Q: What does DFT (r2SCAN) give for cubic ruthenium monosilicide (Pm-3m, no. 221) (under uniaxial tension along [110], all other stress components relaxed)?
A: The lowest phonon frequency (over a small supercell's wavevectors without the translations, negative if imaginary, at 5% tensile strain) is 2.98 THz.

Task: estimate the HSE06-D3//r²SCAN+rVV10 result for AlCl3 on H-terminated Ge(111), all top-layer Ge dangling bonds capped by H (molecular adsorption, coverage 0.80 nm⁻²) (remark: not checked against measurements).
Answer: adsorption energy (against half a free Al2Cl6 molecule) -0.21 eV

Task: estimate the LAK on r²SCAN geometries result for the R3m phase of InGaZnO4 with zirconium impurities occupying 6.25% of the zinc lattice sites (7.7×10²⁰ per cm³) (periodically doped crystal, Ga and Zn segregated by layer, neutral dopants, cell held at the pristine r2SCAN size and shape, no spin-orbit interaction) (remark: not checked against measurements).
Answer: Fermi level above the conduction band edge (undoped host with as many electrons in rigid bands) 1.387 eV and density of states at the Fermi level (undoped host with as many electrons in rigid bands) 2.2e+21 per eV per cm³

Q: What does transition-state theory on r²SCAN+rVV10 give for the reaction Ru(tmm)(CO)3 → Ru(tmm)(CO)2* + CO* (Ru(tmm)(CO)3 = tricarbonyl(trimethylenemethane)ruthenium) at a full inhibitor layer of pyridine (bound by pyridine → C5H4N* + H*; 3.8 per nm²), less one molecule per cell, on bare TiSi2 (C54) (001) (at a gas pressure of 10 Pa, in a 1.57 nm² simulation cell) (remark: not checked against measurements; from a constrained structure, not a true saddle; the slab has a lower form; the top may be a constrained point on the way into the layer; with estimated vibrations)?
A: The log10 of the net rate per site in s⁻¹, ignoring competing reactions (150 °C) is -25.8, the log10 of the net rate per site in s⁻¹, ignoring competing reactions (250 °C) is -21.3 and the log10 of the net rate per site in s⁻¹, ignoring competing reactions (350 °C) is -18.2.

Q: What does PBEsol + Landauer transport give for the (30-31) boundary between twin-related grains of WC-type TaN (remark: the same calculation in r2SCAN missed its lab check on pure metals' clean boundaries; sensitive to the cell, as the crystal has few channels)?
A: The specific resistance is 99.0 fΩ m², the mean electron reflection probability is 81.5 % and the Landauer conductance per area is 0.008232 ×10¹⁵ S/m².

Q: What does DFT-PBEsol give for Mn at the fcc Cu Σ27(115)[1-10] symmetric tilt grain boundary (areal solute density 1/1.00 nm⁻²) (remark: the same calculation in r2SCAN missed its lab check)?
A: The segregation energy from a substitutional site in bulk Cu (negative if bound) (most stable site) is -0.19 eV.

Q: What does ωB97M-V//r²SCAN+rVV10 give for the reaction [C2H2N3]* + Mo(CO)6 → [C2H2N3]Mo(CO)5* + CO at a full inhibitor layer of 1,2,4-triazole (bound by triazole + OH* → C2H2N3* + H2O; 2.7 per nm²) on amorphous Al2O3 surface with an OH density of 7.2 nm⁻² (slab cell with a surface area of 1.11 nm²) (remark: not checked against measurements; one patch of a glass that a learned potential made; the slab has a lower form)?
A: The reaction energy (from the separated reactants to the adsorbed products) is 0.07 eV and the reaction energy (from the separated reactants to the separated products) is 0.28 eV.

Task: estimate the HISS + one-dimensional multiphonon theory with HSE06 coupling result for W replacing In (W(In)) in monoclinic indium gallium zinc oxide (P2/m, no. 10) (cation-ordered model, 6-fold O-coordinated In site, mean neighbour distance 2.19 Å, spin moment 0 μB at charge +3 and 1 μB at charge +2) (remark: near or past the s-wave limit, so it only shows fast capture; such values missed their lab check badly, and real capture can be far faster).
Answer: direct multiphonon capture cross-section at 300 K (electron capture at charge +3) 2e-13 cm²